Relaxed structures from a DFT study of a free-standing (001) film of 3 cation layers cut from polar orthorhombic (Pca21) ZrO2; polar axis c, bare

They can include metastable forms, forms that only their symmetry keeps from distorting, and reference structures, such as a clean host or a free molecule. Many lattices were held, and may come from another functional. Learned potentials proposed many of the starting structures, and made any amorphous part.

A film (12 O and 6 Zr atoms), relaxed in r2SCAN+rVV10:
18
Lattice="5.0622 0 0 0 5.2732 0 0 0 20.9" pbc="T T F"
O 4.546 0.763 7.025
O 0.513 3.4 7.023
Zr 3.975 2.509 7.829
Zr 1.087 5.145 7.826
O 2.319 1.33 8.728
O 2.74 3.966 8.727
O 4.733 1.913 9.542
O 0.327 4.549 9.54
Zr 3.703 0.174 10.284
Zr 1.359 2.81 10.283
O 2.332 1.348 11.349
O 2.729 3.984 11.349
O 4.715 0.587 12.039
O 0.345 3.223 12.038
Zr 3.516 2.443 12.81
Zr 1.546 5.08 12.81
O 2.454 1.134 13.877
O 2.607 3.77 13.877

A film (12 O and 6 Zr atoms), relaxed in r2SCAN+rVV10:
18
Lattice="5.0622 0 0 0 5.2732 0 0 0 21.2" pbc="T T F"
O 2.672 1.861 6.992
O 0.141 4.497 6.992
Zr 1.459 0.572 7.867
Zr 3.99 3.209 7.867
O 0.021 1.714 8.715
O 2.552 4.35 8.715
O 2.344 1.42 9.733
O 4.875 4.057 9.733
Zr 0.883 2.579 10.602
Zr 3.414 5.216 10.602
O 4.87 1.107 11.472
O 2.339 3.744 11.472
O 2.543 0.821 12.484
O 0.012 3.457 12.484
Zr 3.978 1.966 13.333
Zr 1.447 4.603 13.333
O 0.13 0.678 14.208
O 2.661 3.315 14.208
